Computed values

[DFT-r2SCAN] (40-1)-oriented monoclinic AlNbO4 surface: surface formation energy = 0.90 J/m²
[DFT-r2SCAN] (11-20)-oriented rhombohedral Fe12Rh surface (R-3): surface formation energy = 2.55 J/m²
[DFT-r2SCAN] (100)-oriented cubic LiSc3O4 surface (Pm-3m): surface formation energy = 1.16 J/m²
[DFT-r2SCAN] (001)-oriented tetragonal Fe2NiB surface (I-4): surface formation energy = 2.60 J/m²